SnS3 [P21/m], at 1.5 GPa by TASK → onset of strong absorption (10 per μm) 1.163 eV, reflectance at 589 nm 35.73 %, refractive index at 589 nm 3.259, extinction coefficient at 589 nm 1.464, refractive index at 193 nm 1.936, extinction coefficient at 193 nm 1.466
Nb9AsO25 [P4/n] by DFT (r2SCAN) → mean electron mass 1.05 electron masses